First-principles data

## (Zn, Si)-codoped w-AlN with Zn on 8.33% and Si on 8.33% of cation sites, (0001)-oriented film at +1% biaxial strain, single Al$_{40}$Zn$_4$Si$_4$N$_{48}$ special quasirandom structure, lowest unconstrained polarization-switching path found for 48 formula units
LDA results
remark: not checked against measurements
switching barrier: 87.2 meV per formula unit

## polar orthorhombic (Pca21) HfO$_2$ with Ti on 6.25% of the cation sites, (111) film, -1% biaxial strain, Hf$_{30}$Ti$_2$O$_{64}$ SQS cell, homogeneous polarization switching with polar and spacer layers interchanged
HSE06 on r²SCAN+rVV10 geometries results
remark: not checked against measurements; may be too low, as this method's own top may lie elsewhere
switching barrier: 42.6 meV per formula unit

## polar orthorhombic ZrO$_2$ containing Ce on 6.25% of the cation sites in a planar arrangement, adjacent cation planes normal to the b axis being filled in turn, zero stress, Zr$_{30}$Ce$_2$O$_{64}$ supercell, homogeneous polarization switching via the tetragonal phase
r2SCAN results
remark: not checked against measurements
switching barrier: 33.1 meV per formula unit
energy of the reversed state relative to the start, with the dopants left in place: -0.1 meV per formula unit
spontaneous polarization (half the charge switched along c): 49.1 μC/cm²

## In-substituted wurtzite AlN (16.7% of all cation sites) with substitution limited to every second c-plane cation layer, σ = 0, Al$_{40}$In$_8$N$_{48}$ cell, uniform +P → layered hexagonal → −P switching
PBEsol results
remark: not checked against measurements
switching barrier: 299.0 meV per formula unit
energy of the reversed state relative to the start, with the dopants left in place: 0.1 meV per formula unit
spontaneous polarization (half the charge switched along c): 130.9 μC/cm²